equilibrium [TiCl4(H2O)2](aq) + Cl⁻(aq) ⇌ [TiCl5(H2O)]⁻(aq) + H2O / PBE0-D3(BJ)/SMD//B3LYP-D4 with 12 explicit outer waters (remark: the same calculation in ωB97M-V/SMD missed its lab check; the method's mean absolute error on like measurements is 2.2 log units) / log10 of the binding constant at 25 °C: -4.4
a shorted capacitor of polar (Pca21) Hf0.5Zr0.5O2 (001) between Pd(111) electrodes, 8 cation planes thick, ordered alloy, fcc Pd strained to fit the film, abrupt single-domain model, polarization counted from cubic fluorite, at the interface that the polarization points away from / r²SCAN+rVV10 (remark: not checked against measurements; the electrode is strained by up to 5.4%) / areal density of contacts from the film's Zr to the electrode's Pd: 11.4 per nm² / shortest length of contacts from the film's Zr to the electrode's Pd: 3.00 Å / mean length of contacts from the film's Zr to the electrode's Pd: 3.36 Å
4H-SiC (No. 186), Pt in an interstitial position (Pt_i), net spin 0 μB at charge 0 and 1 μB at charge -1 / r²SCAN (remark: such barriers missed their lab check, and real ones can be far lower) / classical capture barrier from the configuration-coordinate curves (electron capture at charge 0): 0.06 eV
single indium adatom on suspended monolayer HfS2 (1T polytype) without defects / r²SCAN+rVV10 (remark: not checked against measurements; may not be converged) / barrier to pass through the sheet from where it lands: 5.75 eV
OSiO adsorbed on Mo(110) / rev-vdW-DF2 / net Bader charge on the adsorbate: -1.51 e / work function change on adsorption (one adsorbate per 1.12 nm²): -0.03 eV / highest harmonic wavenumber of the adsorbate: 561 cm-1
cation–anion co-doped tetragonal ZrO2 (P42/nmc) with Ga on 3.12% of cation sites and F on 1.56% of anion sites, stress-free, one quasi-random Zr31GaO63F cell / GGA-PBEsol (remark: the same calculation in r2SCAN+rVV10 missed its lab check) / energy relative to the polar Pca21 phase: 16.6 meV per formula unit
one molecule of Cl2 on freestanding holey graphene with one carbon hexagon removed and the 6 C atoms bordering the hole exchanged for O / transition-state theory on RPBE-D3(0) on r²SCAN+rVV10 geometries (remark: not checked against measurements; rough, by a factor of ten or more; no tunnelling) / log10 of the rate of crossing the barrier through the sheet in s⁻¹ (per opening, from the gas at 1 bar, 25 °C): -7.9 / log10 of the rate of crossing the barrier through the sheet in s⁻¹ (per opening, from the gas at 1 bar, 400 °C): -0.7
adsorbed Ru cluster of size n = 2 on Si(111) whose top Si atoms each carry one H, lowest form found, including any reaction with the surface / GGA-PBEsol (remark: the same calculation in r2SCAN+rVV10 missed its lab check; it reacts with the surface, and a lower structure may well be missing) / binding energy per atom against isolated adatoms (positive if bound): 0.31 eV / energy per atom relative to the bulk metal: 1.74 eV / binding energy per atom against free atoms (positive if bound): 6.03 eV
amorphous mixed oxide of indium, gallium and zinc in the atomic proportions 3:2:1, metal atom (of those within 4 Å) whose 1s level changes most at interstitial H (charge +1) / LAK ΔSCF on r²SCAN geometries (remark: not checked against measurements; a learned potential made the glass; without the cell's charged background, about 0.2 eV higher per unit of positive charge; some sites include a lasting rearrangement of the glass) / core-level In 3d binding-energy shift (relative to its element's mean in the defect-free film, mean over 4 sites where that is In): 0.30 eV / core-level In 3d binding-energy shift (relative to its element's mean in the defect-free film, lowest of 4 sites where that is In): 0.05 eV / core-level In 3d binding-energy shift (relative to its element's mean in the defect-free film, highest of 4 sites where that is In): 0.67 eV
dissociative electron ionisation of isolated RhCl(OH) (products: RhCl, OH⁺, 2 e⁻) / r²SCAN-D4//ωB97X-D3(BJ) (remark: not checked against measurements) / thermochemical threshold energy at 0 K: 16.20 eV
W-for-S substitution in a freestanding 2H-phase WS2 monolayer / r²SCAN+rVV10 with spin–orbit coupling (remark: such values missed their lab check) / transition level above valence band (+1/0): 0.50 eV / transition level below conduction band (+1/0): 1.22 eV / transition level relative to the vacuum level (+1/0): -5.23 eV / transition level above valence band (0/-1): 1.56 eV / transition level below conduction band (0/-1): 0.15 eV / transition level relative to the vacuum level (0/-1): -4.16 eV
wurtzite AlN with Sc on 25% of the cation sites, (0001) film at +2% biaxial strain, one quasi-random Al36Sc12N48 cell, uniform polarization reversal through the layered hexagonal structure / r²SCAN / spontaneous polarization (half the charge switched along c): 104.8 μC/cm²
wurtzite GaN, Os-on-Ga substitution (Os_Ga), net spin 1 μB at charge +2 and 0 μB at charge +1 / HSE / mass-weighted displacement ΔQ between the charge states (+2/+1): 1.36 amu^½ Å / largest displacement of an atom between the charge states (+2/+1): 0.07 Å
AlNi (No. 221), substitutional Pt on the Ni sublattice at an anti-phase boundary on (110), with a shift of 1/2[1-11], after sliding sideways from the ideal structure / RPBE on r²SCAN geometries (remark: not checked against measurements) / segregation energy (on the site nearest the fault plane, negative if bound): -0.201 eV
removal of one neutral bromine atom from IrCl3Br⁺ in vacuum to leave IrCl3⁺ / ωB97M-V//ωB97X-D3(BJ) (remark: not checked against measurements; includes a large, rough spin-orbit shift; a ground state's spin is unsure) / dissociation energy at 0 K: 1.87 eV
gas-phase AlH⁺ production via e⁻ + AlH(SH) → AlH⁺ + SH + 2e⁻ / PBE0-D3(BJ)//ωB97X-D3(BJ) (remark: not checked against measurements) / thermochemical threshold energy at 0 K: 10.90 eV